First-principles data

The (010) surface of Hf2PdSi2 (C2/m) (7.8 Å film) was studied in r2SCAN meta-GGA, where its work function φ equals 4.35 eV.
Within HISS, the (101̄0) surface plane of Sc-Ir-Co compound Sc₃Ir₂Co (No. 164) (7.7 Å thick layer) (remark: doubtful) is found to have a work function φ of 3.29 eV.